Calculated properties

DFT (r2SCAN) run on Be3Pt4Nb [P4/mmm] finished: EFG Vzz (Nb) = -1.12 ×10²¹ V/m², absolute value of the nuclear quadrupole coupling constant of niobium = 8.69 MHz, frequency of the uppermost Nb NQR line = 1.45 MHz
HSE06 with spin–orbit coupling run on SnCu2O3 [Imm2], conduction electrons finished: 600 K Seebeck coefficient when doped to 1e+18 carriers per cubic centimeter = -18 uV/K, 600 K Seebeck coefficient when doped to 1e+19 carriers per cubic centimeter = -20 uV/K, 600 K Seebeck coefficient when doped to 1e+20 carriers per cubic centimeter = -37 uV/K, 600 K Seebeck coefficient when doped to 1e+21 carriers per cubic centimeter = -33 uV/K
DFT (r2SCAN) run on Sn3Pd2IrMg3 [P-62m] finished: EFG Vzz (Ir) = 15.6 ×10²¹ V/m², electric field gradient asymmetry η at the iridium nucleus = 0.00
r2SCAN+rVV10 run on OsLiNaBr6 [P-31c], 189Os Mössbauer spectrum finished: quadrupole coupling eQV_zz at the Os site = 25.23 mm/s, EFG Vzz (Os) = 35.4 ×10²¹ V/m², electric field gradient asymmetry η at the osmium nucleus = 0.07
r2SCAN with spin–orbit coupling run on VInF3 [C2/m] finished: magneto-crystalline anisotropy energy density K_MCA = 0.024 MJ/m³
DFT (r2SCAN) run on Zn4B6O12Se [I-43m], temp. 600 K finished: upper cut-off frequency enclosing 50% of the integrated spectral thermal conductivity κ(ω) = 62 cm^-1, upper cut-off frequency enclosing 90% of the integrated spectral thermal conductivity κ(ω) = 512 cm^-1
r2SCAN with spin–orbit coupling run on CoMnScB2 [I-4m2] finished: m_orb(Mn) for M ∥ c = 0.013 μ_B, m_orb(Mn) for M ∥ a = 0.012 μ_B
r2SCAN+rVV10 shifted to the HSE06 gap run on Tl2AgICl4 [P2/m] finished: direct absorption edge (α = 10 μm⁻¹) = 3.37 eV